Calculated properties

Calculations on tetragonal ordered Sr0.8Ca0.2O in I4/m with DFT (r2SCAN) yield an enthalpy of formation of -3.01 eV atom⁻¹.

With r²SCAN+D4, we obtain for rhombohedral Ag2SeCl6 in R-3 a total magnetic moment per atom of 0.00 Bohr magnetons per atom.

Calculations on monoclinic ZnRuO4 in P2/c with r²SCAN+U yield a max. atomic moment of 0.93 μ_B, a saturation magnetisation μ_0M_s of 0.00 T and an energy of the lowest non-ferromagnetic order relative to the ferromagnetic state of -34 meV per magnetic atom.

Calculations on tetragonal Hf2Ga in I4/mcm with RPBE (remark: −2.91 eV and −3.11 eV on other faces) yield a ΔE_O (RPBE) of -2.847 eV.

With DFT (r2SCAN), we obtain for the (10-14) surface of Ce2NiRh3 in R-3m a surface energy σ of 1.54 J/m².

With r²SCAN+rVV10, we obtain for tetragonal Y5Ag2Bi in I4/mcm a B_0 of 62 GPa.

With DFT (r2SCAN), we obtain for a dilute Se solute in HfTi4N6 in Cmcm a solution energy of Se on the N site of 3.12 eV, an E_sol(Se_N) at the solubility limit of 3.85 eV and a ΔV per Se-for-N substitution of 13.6 Å3.

Calculations on the monoclinic BaPb7Ti12O32(11-2) surface in Cm with r²SCAN+rVV10 yield a surface energy σ of 0.66 J/m².